First-principles data

With r2SCAN meta-GGA, we obtain for ZrFe2P2 [I4/mmm] an average Bader charge of Zr of 1.73 e, an average Bader charge of Fe of 0.01 e and an average Bader charge of P of -0.88 e.
With HSE06 hybrid DFT, we obtain for SnV2O7 [Pa-3] a computed E_gap of 4.28 eV.
Calculations on Ba2PtAu3Sn4 [P-4m2] with r2SCAN meta-GGA yield a formation enthalpy of -0.68 eV atom⁻¹.
With HSE06 hybrid DFT, we obtain for C26H31NO4 [P1] a computed smallest direct gap of 4.54 eV and a computed band gap with SOC of 4.52 eV.
Calculations on Sr3TeS2 [Immm] with r2SCAN+rVV10 shifted to the HSE06 gap yield a threshold energy for direct absorption of 1 per micrometer of 3.06 eV, a computed absorption onset relative to the band gap of 0.42 eV, a threshold energy for direct absorption of 10 per micrometer of 3.67 eV, an α at 589 nm (direct transitions only) of 0.00 per μm and an ideal solar conversion efficiency of a 0.5 micron thick PV cell without phonon-assisted absorption of 3.2 %.
With r2SCAN shifted to the HSE06 gap, we obtain for EuCuScSe2S [Cmcm] a long-wavelength refractive index of 2.93, an optical permittivity ε_opt of 8.57, an optical constant n at 589 nm of 2.89, a Δn(λ → ∞) of 0.186, a 589 nm birefringence of 0.255 and a threshold energy for direct absorption of 1 per micrometer of 1.35 eV.
With r2SCAN meta-GGA, we obtain for TiNb3 [P4/mmm] a formation enthalpy of 0.04 eV atom⁻¹.
Calculations on MgMn2Pd3 [P2/m] with r2SCAN meta-GGA yield a volume of 15.1 A^3/atom.
With r2SCAN+rVV10, we obtain for C35H24N2O14Rh2 [P-1] an average Bader charge of N of -1.27 e, an average Bader charge of H of 0.08 e, an average Bader charge of Rh of 1.11 e, an average Bader charge of C of 0.43 e and an average Bader charge of O of -1.18 e.
Calculations on Cu3ZnV4O14 [P1] with r2SCAN meta-GGA yield a hole mass mh at 6 degrees from [1−1−1] of 4.7 mₑ, a hole mass mh at 7 degrees from [1−11] of 8.1 mₑ and a hole mass mh at 19 degrees from [110] of 17 mₑ.
Calculations on CsK2ZnH5 [I4/mcm] with r2SCAN shifted to the HSE06 gap yield a long-wavelength refractive index of 1.70, an optical permittivity ε_opt of 2.90, an optical constant n at 589 nm of 1.75, a Δn(λ → ∞) of 0.027, a 589 nm birefringence of 0.029 and an Abbe coefficient of 23.
With r2SCAN+rVV10, we obtain for Fe2TaTe3 [P2_1/m] a per-atom electron population of the occupied Te(5p) states of 4.3 and a barycentre of the filled part of the Te 5p band referenced to the Fermi energy of -3.46 eV.
With r2SCAN meta-GGA, we obtain for CoNi2Cu [R-3m] a formation enthalpy of 0.03 eV atom⁻¹.
Calculations on Sr3MgZn2 [P4/mmm] with r2SCAN meta-GGA yield a reflectivity at 450 nm of 58 %, a reflectivity at 550 nm of 59 %, a reflectivity at 633 nm of 63 % and a reflectivity at 650 nm of 64 %.
Calculations on HfTa2Ir9 [P4/mmm] with r2SCAN meta-GGA yield an abs. cross section per particle volume (small sphere in water, 400–700 nm) of 6.4 μm²/μm³ and an abs. cross section per particle volume (small sphere in water, 700–1350 nm) of 4.4 μm²/μm³.
Calculations on Sc5Rh6In [Immm] with r2SCAN meta-GGA yield an ε2^inter(0.5 eV) of 101, an ε2^inter(0.75 eV) of 58, an ε2^inter(1 eV) of 47, an ε2^inter(1.25 eV) of 31, an ε2^inter(1.5 eV) of 20 and an ε2^inter(2 eV) of 11.
With r2SCAN meta-GGA, we obtain for Sr4O(SeO3)Se2 [Pm] an electron effective mass along the b axis of 0.39 mₑ, an electron m* (∥ a) of 0.58 mₑ and an effective electron mass along c* of 1.0 mₑ.
With r2SCAN+rVV10, we obtain for C16H32CoN6O14 [P-1] an effective electron mass at 6° to the [011] direction of 44 mₑ.
With r2SCAN meta-GGA, we obtain for PrSn2 [Cmmm] a D(EF) with spin-orbit interaction of 0.41 per eV per atom.
With r2SCAN+SOC, we obtain for NaAlSeS [Cc] a valence-band spin splitting of 42 meV, a k-linear spin-splitting coefficient of the valence band of 0.26 eV Å and a conduction-band spin splitting Δc of 0.00 meV.
With r2SCAN meta-GGA, we obtain for Pd5AuBi2 [Pmma] a real part of the dielectric function at 633 nm of -2.2 and an imaginary relative permittivity (2nk) at 633 nm of 19.
With r2SCAN meta-GGA, we obtain for cerium tetraboride (CeB4) [P4/mbm] a mean Bader basin volume V_Bader of Ce of 17.8 Å3 and a mean Bader basin volume V_Bader of B of 8.7 Å3.
Calculations on PbHgPuBr6 [P312] with r2SCAN+rVV10 yield a volume of 35.2 A^3/atom.
Calculations on Rb2PrCl5 [Pnma] with r2SCAN+rVV10 yield a zz component of the Rb electric-field-gradient tensor in its principal axis system of -2.06 ×10²¹ V/m², a η of the EFG at Rb of 0.88, a Rb NQCC (absolute value) of 6.66 MHz and a highest NQR transition frequency for Rb of 3.74 MHz.